Simulation summary

Compound	Space group	Case	Method	Result
PtPd₂	P3̄m1	(0001) in-plane biaxial strain of +1%	HSE12s	lowest optical phonon frequency at Γ (imaginary shown as negative) 75.97 cm⁻¹
LaYPt₂	Amm2	(001)-plane biaxial strain: +1.6%, cell clamped out of plane	MACE-MPA-0 (machine-learned potential)	lowest optical phonon frequency at Γ (imaginary shown as negative) 59.51 cm⁻¹
PtSeSO₈	Cm	-	r2SCAN+D3(BJ)	lowest optical phonon frequency at Γ (imaginary shown as negative) 72.66 cm⁻¹
Pb3MgSe2Te2	R3m	+1% biaxial strain in the (10-10) plane	SevenNet-0 (machine-learned potential)	lowest optical phonon frequency at Γ (imaginary shown as negative) 31.09 cm⁻¹
TiRu₃	Pm3̄m	keeping the TiCo₃ lattice	r2SCAN meta-GGA	lowest optical phonon frequency at Γ (imaginary shown as negative) 219.8 cm⁻¹
CrB-type YGe	-	uniaxially strained by -3.6% along [100]	PET-OMat-S (machine-learned potential)	lowest optical phonon frequency at Γ (imaginary shown as negative) 94.00 cm⁻¹
Li5PS	P4/mmm	-	BEEF-vdW	lowest optical phonon frequency at Γ (imaginary shown as negative) -245.1 cm⁻¹
NbPd₂	Immm	(100) in-plane biaxial strain of -2%	r2SCAN meta-GGA	lowest optical phonon frequency at Γ (imaginary shown as negative) 142.1 cm⁻¹
MgZrIrRh	F-43m	on the lattice of MgTiIrRh	HSE06 hybrid DFT	lowest optical phonon frequency at Γ (imaginary shown as negative) 202.8 cm⁻¹
AgMgInS₃	Cm	-	PET-OMat-S (machine-learned potential)	lowest optical phonon frequency at Γ (imaginary shown as negative) 39.48 cm⁻¹
B19 WIr	-	(010) in-plane biaxial strain of -2.25%	r2SCAN meta-GGA	lowest optical phonon frequency at Γ (imaginary shown as negative) 100.7 cm⁻¹
InGa3AlAs2Sb3	Cm	at 6 GPa	HSE06 hybrid DFT	lowest optical phonon frequency at Γ (imaginary shown as negative) 36.48 cm⁻¹
CsRbH₄N₂	Pm	-	r2SCAN meta-GGA	lowest optical phonon frequency at Γ (imaginary shown as negative) 36.94 cm⁻¹; mean high-frequency relative permittivity 2.669; orientationally averaged refractive index in the long-wavelength limit 1.634
Ni₂Al	Cmc2₁	under 10 GPa pressure	EAM (force field)	lowest optical phonon frequency at Γ (imaginary shown as negative) 58.67 cm⁻¹
CaSnS2	P4/mmm	-	WC	lowest optical phonon frequency at Γ (imaginary shown as negative) 67.64 cm⁻¹
Rb4HCl2Br	P2/m	-1% uniaxial strain along [100]	PET-OMAD-S (machine-learned potential)	lowest optical phonon frequency at Γ (imaginary shown as negative) 36.31 cm⁻¹
Sn₂ZnN	P6₃/mmc	keeping the Ti₂ZnN lattice	DFT (PBEsol)	lowest optical phonon frequency at Γ (imaginary shown as negative) 64.36 cm⁻¹
CaMgAsH	P4/nmm	-	PET-OMAD-S (machine-learned potential)	lowest optical phonon frequency at Γ (imaginary shown as negative) 101.0 cm⁻¹
BeHg₂Zn₂Se₅	I4̄m2	uniaxially strained by -1.2% along [100]	PET-OMAD-S+D3(BJ) (machine-learned potential)	lowest optical phonon frequency at Γ (imaginary shown as negative) 23.31 cm⁻¹
CaCu₄Tl	F4̄3m	-	DFT (PBEsol)	lowest optical phonon frequency at Γ (imaginary shown as negative) 90.06 cm⁻¹
stannite copper cadmium tin sulfide	-	under 6 GPa pressure	DFT-LDA	lowest optical phonon frequency at Γ (imaginary shown as negative) 46.00 cm⁻¹
Ag₃BiS₄	I4̄2m	-	DFT (PBEsol)	lowest optical phonon frequency at Γ (imaginary shown as negative) 42.17 cm⁻¹
NaMoGa₂F₆	Fm3̄m	-	DFT (PBEsol)	lowest optical phonon frequency at Γ (imaginary shown as negative) -107.7 cm⁻¹
Pt₃TeS₂Se₃	Cm	-	rVV10	lowest optical phonon frequency at Γ (imaginary shown as negative) 65.27 cm⁻¹
CaCdGe	P4/nmm	keeping the CaMgGe lattice	HSEsol	lowest optical phonon frequency at Γ (imaginary shown as negative) 82.16 cm⁻¹
Cu₂CdGeS₂Se₂	Fmm2	-	PET-MAD-S 1.6 (machine-learned potential)	lowest optical phonon frequency at Γ (imaginary shown as negative) 48.99 cm⁻¹; orientation-averaged phonon thermal conductivity at 300 K 3.081 W m⁻¹ K⁻¹; directionally averaged lattice thermal conductivity at 300 K without isotope scattering 3.108 W m⁻¹ K⁻¹
magnesium silicide	Fm3̄m	(110) in-plane biaxial strain of +1.5%	PET-OMAD-S (machine-learned potential)	lowest optical phonon frequency at Γ (imaginary shown as negative) 243.5 cm⁻¹
In₃Ga₃SbAs₅	Pmm2	-	PET-OMAD-S (machine-learned potential)	lowest optical phonon frequency at Γ (imaginary shown as negative) 40.23 cm⁻¹
BeZn₃Se₃Te	R3m	-	PET-MAD-S 1.6 (machine-learned potential)	lowest optical phonon frequency at Γ (imaginary shown as negative) 43.62 cm⁻¹
FrK2TaO4	I-42m	-	r2SCAN meta-GGA	lowest optical phonon frequency at Γ (imaginary shown as negative) 54.56 cm⁻¹
RuTaO₄	I4₁md	-	r2SCAN meta-GGA	lowest optical phonon frequency at Γ (imaginary shown as negative) 126.0 cm⁻¹
Ni₅SiAs	P4/mmm	uniaxially strained by -1% along [001]	HSE06 hybrid DFT	lowest optical phonon frequency at Γ (imaginary shown as negative) 143.1 cm⁻¹